First-principles data

| compound | symmetry | theory | result |
|---|---|---|---|
| CsRb₂KS₂ (cesium rubidium potassium sulfide) | P-4m2 | DFT (PBEsol) | lowest optical phonon at the zone centre (negative if imaginary) 46.05 cm⁻¹; mean electronic relative permittivity 3.351; long-wavelength refractive index (mean over directions) 1.831; birefringence (extraordinary less ordinary index) 0.002 |
| TaW₃Si₈ (tantalum tungsten silicide) | Pmmm | HSE12s | density of states within about 0.4 eV of the Fermi level 0.171 states/eV per atom |
| Y3GaN | Pm-3m | r2SCAN meta-GGA | energy of formation -1.15 eV per atom |
| BaAl₂SiSe₆ | P1 | DFT (PBEsol) | elastic Debye temperature 208.4 K |